First-principles data

| Compound | Symmetry | System | Method | Remark | Result | expt. |
|---|---|---|---|---|---|---|
| cubic HgTe | F-43m | +0.5% (110) biaxial strain | vdW-DF3-opt2 | - | elastic strain energy 0.280 meV per atom; average in-plane stress (σ_xx + σ_yy)/2 (tensile > 0) 0.273 GPa | - |
| VTa2Nb2 | C2/m | - | r2SCAN | without LO-TO splitting | top zone-centre optical mode 193 cm⁻¹ | - |
| MgCd4Te2S3 | Cm | - | r2SCAN | - | theoretical density 4.809 g/cm^3; nearest-neighbor distance averaged over all atoms 2.574 angstrom; cell length a 22.42 angstrom; unit-cell edge length b 4.337 angstrom; cell length c 6.088 angstrom; angle β between the conventional lattice vectors a and c 105.7 ° | - |
| Mn3Ga2Al | Cmmm | - | HSE06 | doubtful; without LO-TO splitting | top zone-centre optical mode 265 cm⁻¹ | - |
| Sc3MnIn2 | P4/mmm | - | MACE-MPA-0 (machine-learned potential) | - | isotropic shear modulus μ (Hill approximation) 36.16 GPa; E_Hill 87.91 GPa; stiffness matrix element C11 79.33 GPa; stiffness matrix element C12 25.86 GPa; stiffness matrix element C13 43.49 GPa; stiffness matrix element C33 84.70 GPa | - |
| LaCu2Ni3 | P6/mmm | - | optB86b-vdW | - | theoretical band-gap energy 0.0 eV | band gap 0 eV (Haucke compound, a metal, no gap) |
| Zr3Al | Pmmn | - | TM | doubtful: it includes the strain energy of another functional's geometry | E_form -0.3 eV/atom | - |
| V6Mo | R-3 | - | r²SCAN+rVV10 | - | density of electronic states g(E) within roughly 0.2 eV on either side of the Fermi level 1.365 states/eV per atom | - |
| BaAg2SeTe | P3m1 | - | PET-OMAD-S (machine-learned potential) | - | lowest zone-center optical phonon frequency (negative if imaginary) 36.34 cm⁻¹ | - |
| Zr3SnH | Pm-3m | using the Ti3SnH cell parameters | r2SCAN | - | nearest-neighbor distance averaged over all atoms 2.253 angstrom; mean Zr-site bond distance (CN = 2) 2.081 angstrom | - |
| AgCuAl2S4 | I-4 | - | LDA | doubtful: it includes the strain energy of another functional's geometry | E_form -0.9 eV/atom | - |
| KCuCl2 | I-42d | -1.5% biaxial strain in the (001) plane | r2SCAN | - | theoretical lowest direct band-gap energy E_dir 1.869 eV | - |